Task: estimate the HSE06-D3(BJ)//r2SCAN+rVV10 result for the reaction O-H* + MgCp2 → O-Mg(C5H5)* + CpH (first ligand exchange) on hydroxylated α-Al2O3(0001), with 5.1 terminal OH and 5.1 bridging OH per nm² (1.37 nm² supercell) (remark: not checked against measurements; a ligand has slipped in that state; includes a rearrangement of the surface; other bonds change too).
Answer: E_ads before reaction (negative = bound) -1.61 eV